Calculated properties

compound	symmetry	theory	ΔE<sub>f</sub> [eV/atom]
CaPt<sub>4</sub>In<sub>2</sub>Sn	R-3m	DFT-PBEsol	-0.53
Pd9AlSn2	P4/mmm	DFT-PBEsol	-0.57